DFT results

Sn2SeS (space group #26) was studied in HSE06, where its calculated monolayer band gap equals 1.83 eV. MnS2 (space group C2/m) was studied in HSE06, where its calculated monolayer band gap equals 0.97 eV. NiBr2 (space group #166) was studied in HSE06, where its calculated monolayer band gap equals 3.41 eV. Within r2SCAN+rVV10, In2HfI4Cl2 (space group #12) is found to have a calculated monolayer band gap of 2.17 eV, a calculated E_g,dir (monolayer) of 2.35 eV and a calculated monolayer band gap with spin-orbit coupling of 2.08 eV. Mn3TiO8 (space group #166) was studied in HSE06, where its calculated monolayer band gap equals 3.58 eV. Zn3In2F8 (space group #12) was studied in HSE06, where its calculated monolayer band gap equals 4.61 eV. SnSO4 (space group #2) was studied in HSE06, where its calculated monolayer band gap equals 5.70 eV. Within HSE06, Sr2Bi2Se5 (space group #164) is found to have a calculated monolayer band gap of 1.84 eV.